First-principles data

| Formula | Space group | System | experiment | Functional | ΔHf [eV atom⁻¹] |
|---|---|---|---|---|---|
| YScNi | P-62m | - | - | PBE | -0.33 |
| BaSnI | P-3m1 | - | - | vdW-DF-cx | -1.18 |
| FeSi2 | Fm-3m | - | FeSi2 (Cmce): formation enthalpy -18.6 kcal/mol (298 K) | r2SCAN | -0.08 |
| delta-AlO(OH) | Pmn21 | - | Al2O3(H2O) (boehmite, Cmcm): formation enthalpy -1974.8 kJ/mol (298 K) | r2SCAN | -2.47 |
| NaNiF3 | Cmcm | - | - | r2SCAN | -2.56 |
| diamond-cubic Ge | - | - | - | r2SCAN+rVV10 | 0.00 |
| Dy5Pd2Sb | I4/mcm | - | - | r2SCAN | -0.86 |
| AcThSi4 | P6/mmm | - | - | r2SCAN+rVV10 | -0.61 |
| HgNi2S2 | I4/mmm | - | - | PBE | -0.23 |
| Y4MgNi4H | Imm2 | spin-unpolarized | - | r2SCAN | -0.36 |
| Pr2InGaO6 | R-3 | - | - | r2SCAN | -2.79 |
| Ni4OsIr3 | P-4m2 | - | - | r2SCAN | 0.00 |
| KIr3Ga2 | P6/mmm | - | - | r2SCAN | -0.11 |
| Ce4H(NH2)3N4 | Cm | - | - | r2SCAN | -0.94 |
| TlV6S8 | P-3 | - | - | LDA | -1.12 |
| DyNiGe2 | Immm | - | - | r2SCAN | -0.74 |
| Li3Zn2SbO6 | C2/m | - | - | r2SCAN | -1.88 |
| Zr3AuO | Cmcm | - | - | r2SCAN | -1.45 |
| Li3SbO3 | R-3 | - | - | r2SCAN | -1.76 |
| Li2HfO3 | C2/c | - | formation enthalpy -1774 kJ/mol (monoclinic, 298 K) | HSE06 | -2.87 |
| CaLu2O4 | Pnma | - | - | r2SCAN | -3.65 |
| Au3In | Pmmn | - | - | r2SCAN+rVV10 | -0.15 |
| Yb3Ag2Te4 | F-43m | - | - | r2SCAN+rVV10 | -1.22 |
| Ba3ErRhO6 | R-3c | - | - | r2SCAN | -2.79 |
| cubic Laves phase LaOs2 | - | - | - | r2SCAN | -0.03 |
| ScOBr | Pmmn | - | - | r2SCAN+rVV10 | -3.08 |
| NbNiGe | Pnma | - | - | r2SCAN | -0.53 |
| Sr2Sn | P42/mnm | - | - | r2SCAN | -0.54 |
| Nb2CSe2 | R-3m | - | - | r2SCAN+rVV10 | -0.89 |
| Zr3Pt2P4 | P-3m1 | - | - | r2SCAN | -1.15 |
| Pd6SiTe2 | P-62m | - | - | r2SCAN | -0.43 |
| CrVO4-type InPO4 | - | - | - | r2SCAN | -2.25 |